Relaxed structures from a DFT study of Ge on As's site at the As core of the 90° Shockley partial in GaAs (F-43m)

They can include metastable forms and reference structures, such as a clean host or a free molecule. Learned potentials proposed many of the starting structures, and made any amorphous part.

The defect in the dipole's cell (As287Ga288Ge, charge -1), relaxed in r2SCAN:
576
Lattice="19.6274 -19.6999 0.0151 21.968 19.6999 -0.0305 0 0 16.0337" pbc="T T T"
As 20.429 -16.824 0.01
Ga 22.721 -15.997 0.01
As 15.679 -13.528 0.01
As 22.623 -13.539 0.007
Ga 18.001 -12.707 0.011
As 10.982 -10.248 0.021
As 17.97 -10.247 0.008
Ga 20.29 -9.432 0.006
As 20.325 -6.973 0.006
As 27.202 -6.992 -0.001
Ga 22.643 -6.15 0.002
Ga 29.507 -6.204 0.019
Ga 8.59 -6.116 0.017
Ga 15.703 -6.136 0
As 8.502 -3.659 0.017
As 22.766 -3.691 0.001
As 29.563 -3.746 0.012
Ga 3.805 -2.867 0.016
Ga 18.192 -2.864 0
Ga 25.086 -2.862 -0.007
As 18.536 -0.422 0
Ga 1.103 0.415 0.022
As 35.444 2.829 0.004
As 21.144 2.872 -0.003
Ga 23.478 3.712 -0.014
Ga 37.756 3.714 -0.012
Ga 16.642 3.753 0.001
As 30.6 6.109 0.031
As 16.714 6.186 0.005
As 23.578 6.152 0.005
Ga 19.01 7 0.009
Ga 25.899 6.986 -0.001
Ga 32.936 6.963 0
As 12.132 9.408 -0.013
As 19.027 9.445 -0.01
As 25.958 9.444 0.005
Ga 14.431 10.199 0.027
Ga 21.347 10.248 0.039
Ga 28.271 10.257 0.003
As 21.272 12.715 -0.021
As 28.245 12.724 -0.005
Ga 16.694 13.457 -0.007
Ga 23.575 13.534 -0.001
As 23.471 15.996 -0.022
Ga 18.85 16.798 -0.019
As 3.444 -0.415 0.077
Ga 7.907 0.397 0.056
Ga 30.584 3.624 0.084
As 14.407 12.64 0.068
Ga 31.873 -3.018 0.215
Ga 13.888 0.618 0.269
As 32.429 -0.627 0.724
Ga 11.644 0.606 1.302
As 34.722 -0.617 1.742
Ga 12.175 -6.048 1.943
As 12.239 -3.567 1.852
As 28.791 -0.475 1.949
Ga 24.33 0.432 1.933
As 10.969 2.928 1.894
Ga 8.704 7.007 1.944
As 16.981 -16.813 2.011
Ga 19.286 -15.983 2.015
As 19.17 -13.531 2.012
As 26.045 -13.507 1.988
Ga 14.471 -12.74 2.016
Ga 21.476 -12.714 2.009
As 14.467 -10.258 2.009
As 21.44 -10.259 2.007
As 28.305 -10.261 1.988
Ga 30.615 -9.513 2.001
Ga 9.813 -9.388 2.03
Ga 16.802 -9.429 2.014
Ga 23.742 -9.433 2.007
As 30.607 -7.084 2.008
As 16.841 -6.962 2.019
As 23.77 -6.981 2.005
As 9.827 -6.895 2.017
Ga 26.075 -6.176 2.001
Ga 19.178 -6.149 2.012
As 5.027 -3.664 2.026
As 19.308 -3.689 2.016
As 26.168 -3.719 1.998
Ga 35.108 -3.038 2.008
Ga 21.645 -2.853 2.001
Ga 28.471 -2.932 2.013
Ga 14.683 -2.808 1.979
As 21.974 -0.407 1.984
Ga 17.499 0.411 2.031
Ga 39.27 0.433 1.971
As 4.236 2.872 1.999
As 17.713 2.863 2.004
As 24.636 2.874 1.987
Ga 34.154 3.578 2.008
Ga 20.012 3.703 2.003
Ga 27.005 3.679 1.997
Ga 6.491 3.751 1.96
Ga 13.212 3.818 1.968
As 20.138 6.143 2.002
As 27.082 6.145 2
As 34.1 6.078 1.995
As 13.271 6.236 2.001
Ga 29.428 6.949 2.04
Ga 15.577 6.983 2.01
Ga 22.435 7.042 2.002
As 15.585 9.419 2.025
Ge 22.474 9.445 2.001
As 29.462 9.435 2.014
Ga 17.884 10.228 2.007
Ga 24.737 10.251 2.001
As 17.838 12.682 2.007
As 24.772 12.727 1.996
Ga 20.129 13.515 1.996
Ga 27.071 13.574 2.001
As 20.002 15.974 1.984
Ga 22.282 16.813 1.98
As 21.954 19.273 1.985
Ga 32.894 -6.308 2.114
Ga 7.344 -2.788 2.064
As 15.21 -0.401 2.06
Ga 4.646 0.422 2.065
As 31.708 2.774 2.137
As 32.856 -3.875 2.238
As 7.031 -0.335 2.202
Ga 31.035 0.399 2.453
As 11.755 -0.361 3.633
Ga 11.189 -2.749 3.913
As 38.073 -0.428 3.913
Ga 27.647 0.409 3.903
Ga 35.692 0.417 3.879
Ga 9.858 3.798 3.923
As 9.846 6.23 3.941
As 20.438 -16.822 4.018
Ga 22.73 -15.995 4.021
As 15.676 -13.54 4.015
As 22.618 -13.544 4.014
Ga 17.999 -12.716 4.014
Ga 24.909 -12.723 4.007
As 10.983 -10.258 4.026
As 17.972 -10.257 4.013
As 24.865 -10.276 4.007
Ga 27.16 -9.481 3.997
Ga 13.304 -9.384 4.005
Ga 20.291 -9.439 4.011
As 20.329 -6.981 4.01
As 27.159 -7.047 4.005
As 13.324 -6.895 3.983
Ga 29.469 -6.337 4.011
Ga 22.642 -6.152 4.007
Ga 15.68 -6.106 4.021
Ga 8.667 -6.001 4.028
As 29.461 -3.921 4.001
As 36.237 -3.771 4.031
As 22.762 -3.697 4.003
As 15.779 -3.641 4.029
As 8.698 -3.492 4.031
Ga 3.78 -2.879 4.017
Ga 25.077 -2.875 3.998
Ga 18.162 -2.845 4.018
As 3.441 -0.422 4.017
As 25.349 -0.423 3.973
Ga 1.124 0.421 3.994
Ga 14.053 0.397 4.046
Ga 20.875 0.427 4.023
As 28.148 2.831 4.024
As 14.285 2.869 3.956
As 21.157 2.873 4.001
As 35.415 2.86 3.996
As 7.572 2.998 3.989
Ga 16.58 3.686 4
Ga 23.492 3.708 4.003
Ga 37.753 3.702 3.978
As 16.685 6.139 4.011
As 23.593 6.154 3.992
Ga 32.938 6.949 4.008
Ga 12.137 7.014 4.002
Ga 18.987 6.97 3.994
Ga 25.914 6.999 4.003
As 12.128 9.441 4.009
As 19.014 9.421 4.018
As 25.98 9.466 3.992
Ga 14.44 10.189 4.036
Ga 21.334 10.233 3.96
Ga 28.298 10.297 4.017
As 21.263 12.701 4.01
As 28.306 12.785 3.998
Ga 16.695 13.475 4.016
Ga 23.564 13.522 3.985
As 23.453 15.983 3.986
Ga 18.852 16.817 3.979
As 18.526 -0.404 4.075
Ga 30.567 3.616 4.132
As 30.595 6.101 4.072
As 14.425 12.62 4.078
Ga 31.671 -3.046 4.242
Ga 8.068 0.608 4.289
As 31.155 -0.641 4.77
Ga 10.307 0.598 5.326
As 28.852 -0.623 5.762
As 34.776 -0.48 5.927
Ga 39.248 0.42 5.928
As 10.94 2.921 5.905
As 16.958 -16.822 6.016
Ga 19.271 -15.996 6.02
As 19.16 -13.539 6.022
As 26.043 -13.505 6.025
Ga 14.508 -12.698 6.019
Ga 21.469 -12.723 6.02
As 21.431 -10.267 6.018
As 28.307 -10.263 6.001
As 14.486 -10.231 6.006
Ga 30.609 -9.488 6.029
Ga 9.82 -9.391 6.033
Ga 16.817 -9.42 6.015
Ga 23.733 -9.444 6.009
As 30.604 -7.057 6.038
As 16.856 -6.961 6.01
As 23.756 -6.994 6.013
As 9.828 -6.9 6.029
Ga 26.061 -6.205 6.01
Ga 19.189 -6.149 6.013
Ga 12.173 -6.05 6.008
As 26.128 -3.759 6.01
As 4.996 -3.702 6.013
As 19.319 -3.695 6.009
As 12.229 -3.563 6.005
Ga 28.427 -3.028 5.985
Ga 21.655 -2.861 6.01
Ga 35.081 -2.946 6.017
Ga 7.301 -2.813 6.013
As 21.99 -0.416 6.018
Ga 24.31 0.436 6.001
As 4.232 2.876 6.013
As 17.698 2.868 6.01
As 24.625 2.876 6.012
Ga 13.231 3.711 5.97
Ga 20.017 3.696 6.001
Ga 26.977 3.702 6.003
Ga 34.234 3.694 6.038
Ga 6.497 3.754 6.019
As 13.256 6.16 5.991
As 20.127 6.152 6.003
As 27.077 6.161 6.011
As 34.155 6.156 6.011
Ga 8.709 6.998 5.962
Ga 15.556 6.957 6.015
Ga 22.443 6.985 5.994
Ga 29.418 6.975 6.05
As 15.566 9.399 6.043
As 22.458 9.441 6.006
As 29.466 9.451 6.026
Ga 17.863 10.213 6.007
Ga 24.778 10.245 5.993
As 17.84 12.664 6.012
As 24.746 12.71 5.993
Ga 20.119 13.533 5.998
Ga 27.059 13.541 5.993
As 20 15.993 5.993
Ga 22.286 16.823 5.987
As 21.972 19.286 5.964
Ga 32.901 -6.295 6.091
Ga 14.641 -2.778 6.056
As 6.747 -0.402 6.093
Ga 4.466 0.412 6.055
Ga 17.328 0.424 6.07
As 32.868 -3.86 6.172
As 14.933 -0.329 6.197
As 31.909 2.825 6.151
Ga 32.551 0.444 6.458
As 10.197 -0.388 7.636
Ga 10.812 -2.775 7.912
As 25.511 -0.426 7.94
Ga 27.901 0.418 7.898
Ga 35.928 0.394 7.883
Ga 9.871 3.767 7.925
As 20.429 -16.825 8.027
Ga 22.721 -15.998 8.027
As 15.68 -13.528 8.027
As 22.622 -13.54 8.024
Ga 18.002 -12.707 8.028
Ga 24.905 -12.681 8.016
As 10.986 -10.249 8.04
As 17.971 -10.247 8.024
As 24.877 -10.237 8.016
Ga 13.317 -9.412 8.016
Ga 20.291 -9.432 8.022
Ga 27.181 -9.441 8.004
As 20.326 -6.974 8.023
As 27.202 -6.993 8.015
As 13.356 -6.939 7.99
Ga 22.643 -6.151 8.019
Ga 29.506 -6.204 8.035
Ga 8.591 -6.117 8.033
Ga 15.704 -6.136 8.017
As 36.227 -3.795 8.005
As 8.501 -3.66 8.033
As 15.833 -3.68 8.012
As 22.766 -3.692 8.018
As 29.562 -3.746 8.028
Ga 3.805 -2.87 8.03
Ga 18.193 -2.863 8.017
Ga 25.087 -2.866 8.011
As 18.537 -0.42 8.017
As 38.222 -0.432 7.967
Ga 1.102 0.414 8.038
Ga 20.858 0.427 8
As 35.445 2.83 8.02
As 7.627 2.877 7.999
As 21.144 2.874 8.011
As 28.188 2.857 7.983
As 14.361 3 8.007
Ga 23.476 3.712 8.009
Ga 37.757 3.714 8.004
Ga 16.644 3.753 8.015
As 30.604 6.107 8.047
As 9.839 6.202 7.961
As 16.713 6.187 8.021
As 23.582 6.164 8.011
Ga 12.138 6.976 7.992
Ga 19.01 6.993 8.01
Ga 25.912 6.977 8.017
Ga 32.939 6.962 8.017
As 12.128 9.407 8.005
As 19.024 9.439 8.018
As 25.946 9.438 8.012
Ga 14.424 10.201 8.044
Ga 21.328 10.257 8.009
Ga 28.27 10.258 8.026
As 21.277 12.716 8.006
As 28.244 12.724 8.009
Ga 16.69 13.46 8.006
Ga 23.581 13.536 8
As 23.469 15.995 7.994
Ga 18.848 16.802 7.998
As 3.443 -0.417 8.094
Ga 7.905 0.395 8.074
Ga 30.588 3.622 8.102
As 14.403 12.642 8.085
Ga 31.873 -3.018 8.231
Ga 13.89 0.619 8.285
As 32.428 -0.627 8.739
Ga 11.645 0.607 9.318
As 34.721 -0.616 9.758
As 12.241 -3.566 9.868
Ga 24.331 0.428 9.949
As 10.97 2.929 9.91
As 16.981 -16.812 10.028
Ga 19.287 -15.983 10.032
As 19.17 -13.531 10.029
As 26.043 -13.509 10.005
Ga 14.473 -12.74 10.033
Ga 21.476 -12.714 10.026
As 14.471 -10.258 10.026
As 21.44 -10.259 10.024
As 28.301 -10.262 10.005
Ga 30.61 -9.513 10.018
Ga 9.817 -9.387 10.046
Ga 16.804 -9.429 10.031
Ga 23.741 -9.434 10.023
As 30.604 -7.084 10.024
As 16.842 -6.961 10.036
As 23.77 -6.982 10.022
As 9.828 -6.895 10.033
Ga 26.076 -6.178 10.018
Ga 19.179 -6.149 10.028
Ga 12.177 -6.048 9.96
As 5.021 -3.672 10.043
As 19.309 -3.689 10.033
As 26.169 -3.723 10.015
Ga 35.105 -3.036 10.025
Ga 21.646 -2.854 10.018
Ga 28.472 -2.935 10.03
Ga 14.685 -2.806 9.995
As 28.793 -0.477 9.966
As 21.975 -0.407 10.001
Ga 17.504 0.415 10.048
Ga 39.27 0.434 9.988
As 4.235 2.87 10.015
As 17.719 2.872 10.021
As 24.639 2.873 10.004
Ga 34.156 3.578 10.025
Ga 20.023 3.704 10.02
Ga 27.011 3.672 10.014
Ga 6.49 3.75 9.977
Ga 13.213 3.818 9.985
As 27.09 6.14 10.017
As 34.103 6.078 10.012
As 13.271 6.237 10.018
As 20.13 6.157 10.019
Ga 8.702 7.007 9.961
Ga 15.577 6.983 10.026
Ga 22.441 6.988 10.019
As 15.58 9.419 10.042
As 22.472 9.445 10.018
As 29.464 9.433 10.031
Ga 17.874 10.235 10.024
Ga 24.787 10.266 10.018
As 17.832 12.686 10.023
As 24.757 12.729 10.012
Ga 20.12 13.519 10.012
Ga 27.075 13.565 10.018
As 20.001 15.976 10
Ga 22.282 16.812 9.997
As 21.954 19.272 10.002
Ga 32.89 -6.306 10.131
Ga 7.341 -2.795 10.08
As 15.213 -0.397 10.076
Ga 4.644 0.42 10.082
Ga 29.436 6.946 10.057
As 7.027 -0.34 10.219
As 31.71 2.772 10.155
As 32.853 -3.873 10.255
Ga 31.036 0.397 10.47
As 11.756 -0.361 11.649
Ga 11.19 -2.749 11.929
As 38.071 -0.426 11.929
Ga 27.648 0.406 11.92
Ga 35.691 0.418 11.896
Ga 9.857 3.798 11.939
As 20.438 -16.823 12.034
Ga 22.73 -15.996 12.038
As 15.677 -13.539 12.032
As 22.617 -13.545 12.031
Ga 18 -12.716 12.031
Ga 24.909 -12.724 12.024
As 10.986 -10.259 12.041
As 17.973 -10.257 12.03
As 24.864 -10.277 12.025
Ga 27.159 -9.482 12.015
Ga 13.307 -9.384 12.021
Ga 20.292 -9.439 12.028
As 20.329 -6.982 12.027
As 27.159 -7.048 12.023
As 13.325 -6.895 11.999
Ga 29.468 -6.337 12.029
Ga 22.642 -6.153 12.024
Ga 15.682 -6.105 12.037
Ga 8.669 -6.002 12.044
As 29.461 -3.921 12.018
As 36.236 -3.769 12.047
As 22.762 -3.698 12.019
As 15.78 -3.639 12.046
As 8.697 -3.493 12.048
Ga 3.78 -2.882 12.037
Ga 25.077 -2.878 12.014
Ga 18.163 -2.844 12.034
As 3.44 -0.424 12.034
As 25.351 -0.427 11.988
Ga 1.123 0.42 12.012
Ga 20.876 0.426 12.04
As 28.151 2.829 12.041
As 14.286 2.87 11.973
As 21.157 2.876 12.021
As 35.415 2.861 12.013
As 7.572 2.995 12.005
Ga 16.582 3.686 12.019
Ga 23.49 3.707 12.013
Ga 37.754 3.702 11.995
As 16.684 6.14 12.029
As 9.845 6.23 11.957
As 23.596 6.166 12.02
Ga 32.941 6.948 12.025
Ga 12.136 7.013 12.019
Ga 18.986 6.963 12.027
Ga 25.926 6.989 12.019
As 12.123 9.441 12.024
As 19.011 9.415 12.025
As 25.969 9.458 12.02
Ga 21.315 10.243 12.023
Ga 28.299 10.299 12.027
As 21.268 12.703 12.018
As 28.304 12.785 12.017
Ga 16.69 13.478 12.037
Ga 23.571 13.524 12.018
As 23.452 15.982 12.004
Ga 18.85 16.821 11.996
As 18.527 -0.403 12.092
Ga 14.055 0.397 12.063
Ga 30.57 3.614 12.148
As 30.598 6.099 12.089
Ga 14.434 10.19 12.052
As 14.422 12.621 12.094
Ga 31.671 -3.046 12.26
Ga 8.068 0.605 12.305
As 31.155 -0.641 12.788
Ga 10.307 0.597 13.342
As 28.853 -0.623 13.78
As 34.776 -0.48 13.944
Ga 39.248 0.42 13.945
As 10.939 2.921 13.921
As 16.958 -16.822 14.033
Ga 19.271 -15.996 14.037
As 19.16 -13.539 14.039
As 26.043 -13.505 14.042
Ga 14.508 -12.698 14.036
Ga 21.469 -12.723 14.037
As 21.431 -10.267 14.035
As 28.307 -10.263 14.019
As 14.486 -10.23 14.023
Ga 30.609 -9.488 14.047
Ga 9.82 -9.391 14.044
Ga 16.817 -9.42 14.032
Ga 23.733 -9.444 14.027
As 16.856 -6.961 14.027
As 23.756 -6.994 14.03
As 9.828 -6.9 14.045
Ga 26.061 -6.205 14.028
Ga 19.189 -6.149 14.03
Ga 12.173 -6.05 14.024
As 26.128 -3.759 14.028
As 4.996 -3.703 14.032
As 19.319 -3.695 14.025
As 12.229 -3.563 14.021
Ga 28.427 -3.028 14.003
Ga 21.655 -2.861 14.026
Ga 35.081 -2.946 14.036
Ga 7.301 -2.814 14.031
As 21.99 -0.416 14.034
Ga 24.31 0.436 14.011
As 4.232 2.876 14.03
As 17.698 2.868 14.029
As 24.625 2.876 14.021
Ga 13.231 3.711 13.986
Ga 20.017 3.696 14.024
Ga 26.977 3.703 14.017
Ga 6.497 3.754 14.035
As 13.256 6.16 14.007
As 20.127 6.152 14.031
As 27.077 6.162 14.032
As 34.155 6.156 14.029
Ga 8.709 6.998 13.979
Ga 15.555 6.957 14.036
Ga 22.443 6.985 14.031
As 22.458 9.442 14.023
As 29.465 9.451 14.035
Ga 17.863 10.213 14.032
Ga 24.778 10.245 14.031
As 17.84 12.664 14.025
As 24.746 12.71 14.021
Ga 20.119 13.533 14.022
Ga 27.059 13.541 14.017
As 20 15.992 14.002
Ga 22.286 16.823 14.009
As 21.972 19.286 13.982
As 30.604 -7.057 14.056
Ga 32.901 -6.295 14.11
Ga 14.641 -2.778 14.073
As 6.747 -0.402 14.111
Ga 4.467 0.412 14.072
Ga 17.328 0.424 14.089
Ga 34.234 3.694 14.055
Ga 29.418 6.975 14.064
As 15.566 9.399 14.05
As 32.868 -3.86 14.189
As 14.933 -0.329 14.214
As 31.909 2.825 14.169
Ga 32.551 0.444 14.476
As 10.197 -0.387 15.652
Ga 10.812 -2.775 15.929
Ga 27.899 0.421 15.915
Ga 35.929 0.392 15.9
Ga 9.872 3.768 15.941
Ga 24.905 -12.681 16.033
As 24.878 -10.237 16.033
Ga 13.314 -9.412 16.031
Ga 27.183 -9.44 16.022
As 13.355 -6.94 16.007
As 36.228 -3.798 16.022
As 15.832 -3.681 16.028
As 25.508 -0.422 15.955
As 38.223 -0.435 15.983
Ga 20.857 0.428 16.017
As 7.628 2.878 16.015
As 28.185 2.859 16
As 14.359 2.999 16.023
As 9.84 6.202 15.978
Ga 12.139 6.976 16.009
